Simulation summary

Calculations on triclinic Y3CuO6 (space group P-1) with r2SCAN meta-GGA yield a shear modulus of 68 GPa and a Young modulus of 178 GPa.
Calculations on Pt2PbBi (space group P-6m2) with r2SCAN+rVV10 yield a crystal density of 14.97 g/cm3, a signed distance to the hull of all other phases (positive above) of 1 meV per atom, an atomization energy per atom of 4.75 eV atom⁻¹ and a density of states at the Fermi energy of 0.43 per eV per atom.
With r2SCAN+U, we obtain for monoclinic CuSiO3 (space group P2/m) a maximum on-site magnetic moment of 0.75 Bohr magnetons, a net magnetization of 0.00 T and an energy gain of the FM state over the most stable alternative spin configuration of -2 meV per magnetic atom.
With r2SCAN+rVV10, we obtain for orthorhombic Ba4SiTeSe (space group I2_12_12_1) a shear modulus of 18 GPa and a Young modulus of 46 GPa.
Calculations on cubic Li2CaNi3O8(100) (space group P4_332) (on: anion) with r2SCAN meta-GGA yield a H adsorption energy at an anion site of -2.34 eV.
With HSE06 hybrid DFT, we obtain for monoclinic Ga2Al2O5 (space group C2/c) a total magnetic moment per atom of 0.0 μB per atom.
With r2SCAN meta-GGA, we obtain for wolframite-type GaTaO4 a total magnetic moment per atom of 0.0 μB per atom.
With r2SCAN+rVV10, we obtain for K3SbO (space group P-1) a volume of 30 Å3/atom.
With r2SCAN meta-GGA, we obtain for the (001) surface of Mn2Rh3AgIn2 (space group Pmmn) a WF of 4.6 eV.
With r2SCAN meta-GGA, we obtain for monoclinic ThZrO4(11-1) (space group P2/c) a VBM depth below vacuum of 6.5 eV.
Calculations on hexagonal Re2PtN (space group P-6m2) with r2SCAN meta-GGA yield a shear modulus of 119 GPa and a Young modulus of 322 GPa.
With r2SCAN meta-GGA, we obtain for tetragonal TiFe2Ni8Ga4Ge (space group P4/mmm) a shear modulus of 51 GPa and a Young modulus of 141 GPa.
With r2SCAN meta-GGA, we obtain for V4B3N (space group Cmcm) a maximum on-site magnetic moment of 0.66 Bohr magnetons, a net magnetization of 0.00 T, a Fermi-level spin polarization magnitude of 0.00 % and an energy gain of the FM state over the most stable alternative spin configuration of -13 meV per magnetic atom.
Calculations on monoclinic Dy10TiSi9O34 (space group Cm) with r2SCAN meta-GGA yield a B0 of 148 GPa.
With r2SCAN+rVV10, we obtain for cubic La3CSb (space group Pm-3m) an enthalpy of formation of -0.7 eV atom⁻¹.
With r2SCAN meta-GGA, we obtain for tetragonal NdOBr (space group P4/nmm) a shear modulus of 23 GPa and a Young modulus of 56 GPa.
With r2SCAN meta-GGA, we obtain for rhombohedral AlV2O4 (space group R3m) an equilibrium morphology flatness of 1.
With HSE06 hybrid DFT, we obtain for monoclinic BaMg2CdAl2Ge2O10F2 (space group C2) a calculated smallest direct band-gap energy Eg,dir of 5.19 eV, a crystal density of 4.35 g/cm3 and a signed distance to the hull of all other phases (positive above) of 1 meV per atom.
With r2SCAN meta-GGA, we obtain for cubic Ti2WAl (space group Fm-3m) a crystal density of 8.00 g/cm3, a signed distance to the hull of all other phases (positive above) of 21 meV per atom, an atomization energy per atom of 5.50 eV atom⁻¹ and a density of states at the Fermi energy of 0.73 per eV per atom.
Calculations on a Co interstitial defect in orthorhombic BeAl2SiN4 (space group Pna2_1) with the study of a defect (r2SCAN, against HSE06's band edges) yield a defect formation energy at mid-gap under the most favorable growth conditions of 5.72 eV and a formation energy of interstitial Co at mid-gap, referenced to elemental Co of 5.72 eV.
Calculations on a neutral Cd vacancy in Cd6Te5S (space group P-421m) (Cd-rich) with r2SCAN+rVV10 yield an energy of formation of 2.8 eV.
Calculations on Cs10Ge4Te3 (space group P-42m) with r2SCAN+rVV10 yield an enthalpy of formation of -0.8 eV atom⁻¹.
With r2SCAN+rVV10, we obtain for NiNbF8 (space group P-1) (remark: the magnetic order is undecided) a maximum on-site magnetic moment of 1.61 Bohr magnetons, a net magnetization of 0.09 T and an energy gain of the FM state over the most stable alternative spin configuration of 0.0 meV per magnetic atom.
Calculations on tetragonal RhAuZn (space group P4/nmm) with r2SCAN meta-GGA (remark: the magnetic order is undecided) yield a total magnetic moment per atom of 0.2 μB per atom.